Calculations on a sheet of alpha-V2O5 in Pmmn (2 layers) with PBE+D3(BJ) yield a cleavage energy of 0.43 J/m^2.
With PET-OMat-S+D3(BJ) (machine-learned potential), we obtain for a free-standing 2D crystal of Sb2Se3 in Pnma (1L) a cleavage energy of 0.53 J/m^2.
Calculations on a free-standing 2D crystal of P-AuBr (3 layers thick) with PET-OMAD-S+D3(BJ) (machine-learned potential) yield a cleavage energy of 0.50 J/m^2.
Calculations on a sheet of ZrPI in P3m1 (3 layers) with PBE+D3(BJ) yield a cleavage energy of 0.64 J/m^2.
Calculations on a sheet of TiSeTe in P3m1 (3 layers) with PBE+D3(BJ) yield a cleavage energy of 0.60 J/m^2.
With r2SCAN+D3(BJ), we obtain for a free-standing 2D crystal of 3R-GaSe (3 layers thick) a cleavage energy of 0.27 J/m^2.
Calculations on a free-standing 2D crystal of hexagonal graphite (C) (1L) with rev-vdW-DF2 yield a cleavage energy of 0.36 J/m^2.
Calculations on a free-standing 2D crystal of InGaSeTe in R3m (1L) with PET-MAD-S 1.6+D3(BJ) (machine-learned potential) yield a cleavage energy of 0.30 J/m^2.